{"compound": "O vacancy with 2 H atoms added near the interface between amorphous Al2O3 and β-Ga2O3(-201)", "system": "3.1 Å into the amorphous Al2O3 from interface 1", "method": "DFT-r2SCAN", "remark": "one site in one model; the passivant doesn't stay bonded at the defect; its depth differs with its charge; this method missed its lab check", "O-H bond length (charge state +4) [Å]": 0.989, "harmonic O-H stretch wavenumber (charge state +4) [cm-1]": 3227, "anharmonic O-H stretch wavenumber (charge state +4) [cm-1]": 2899, "harmonic O-D stretch wavenumber (charge state +4) [cm-1]": 2349, "anharmonic O-D stretch wavenumber (charge state +4) [cm-1]": 2177}